Simulation summary

| compound | symmetry | theory | lowest optical phonon at the zone centre (negative if imaginary) [cm⁻¹] |
|---|---|---|---|
| Ba2CuCl4I2 | I4/mmm, no. 139 | MACE-MPA-0 (machine-learned potential) | -29.77 |
| Zn2PdAl | F-43m, no. 216 | PBEsol | 111.9 |